Computed values

With DFT-HSE06, we obtain for an O vacancy in a stack of amorphous Al2O3 between TiN(001) electrodes (5.3 Å from the electrode's outer plane at interface 2, in the amorphous Al2O3, at a site bonded to 3 Al, 8.6×10¹³ per cm²) (remark: one site in one model; unstable Bader basins) a number of Bader electrons that the electrode gains from the defect of -0.02.

With DFT-r2SCAN, we obtain for an extra H atom at an interstitial site in a stack of monoclinic HfO$_2$(010) between TiN(001) electrodes (host: monoclinic HfO$_2$, distance from electrode surface plane: 4.2 Å at interface 1, defects per unit area: 9.4×10¹³ cm⁻²) (remark: one site in one model; includes another atom's leaving its site) a number of Bader electrons that the electrode gains from the defect of -0.40, a Bader charge of the H atom of -0.57 e and a length of the H atom's shortest bond, to Hf of 1.97 Å.

With LAK, we obtain for interstitial O in a stack of monoclinic HfO2(010) between W(110) electrodes with 5.6 more O per nm² (separation of 1.5 Å from the electrode's top atomic plane facing interface 1, areal concentration 9.4×10¹³ cm⁻²) (remark: one site in one model) a number of Bader electrons that the electrode gains from the defect of -1.06 and a Bader charge of the O atom of -1.26 e.

Calculations on one La atom replacing Hf in the TiN(111)/o-Hf$_{0.5}$Zr$_{0.5}$O$_2$/TiN(111) structure with 5.6 added O per nm² (2.8 Å from the electrode's outer plane at interface 1, at a site bonded to 7 O, 6.3×10¹³ per cm²) with DFT-PBEsol (remark: one site in one model) yield a number of Bader electrons that the electrode gains from the defect of -0.35 and a Bader charge of the La atom of 1.92 e.

With DFT-PBEsol, we obtain for interstitial O in a stack of amorphous ZrO$_2$ sandwiched between TiN(001) electrodes (separation of 1.9 Å from the electrode's top atomic plane facing interface 1, areal concentration 8.6×10¹³ cm⁻²) (remark: one site in one model; includes another atom's leaving its site) a number of Bader electrons that the electrode gains from the defect of -0.12 and a Bader charge of the O atom of -1.25 e.

With DFT-HSE06, we obtain for Al on Hf's site in a stack of monoclinic HfO$_2$(001) between TaN(001) electrodes (in the m-HfO$_2$ dielectric, 8.8 Å from the terminating plane of the electrode at interface 2, first shell of 7 O, density per area 7.5×10¹³ cm⁻²) (remark: one site in one model; another charge is nearly as low) a number of Bader electrons that the electrode gains from the defect of 0.07, a length of the Al atom's shortest bond, to O of 1.83 Å and a Bader charge of the Al atom of 2.58 e.

With LAK, we obtain for an oxygen vacancy in an O-rich Mo(110)/m-HfO$_2$(010)/Mo(110) stack (5.6 additional O per nm²) (1.9 Å from the outermost atomic plane of the electrode at interface 1, coordinated by 2 Hf and 1 Mo, 9.4×10¹³ cm⁻²) (remark: one site in one model) a number of Bader electrons that the electrode gains from the defect of 0.84.

With LAK, we obtain for hydrogen interstitial in an molybdenum(110)/amorphous Al$_2$O$_3$/molybdenum(110) stack (separation of 1.3 Å from the electrode's top atomic plane facing interface 1, areal concentration 8.9×10¹³ cm⁻²) (remark: one site in one model; unstable Bader basins) a number of Bader electrons that the electrode gains from the defect of -0.36 and a Bader charge of the H atom of -0.55 e.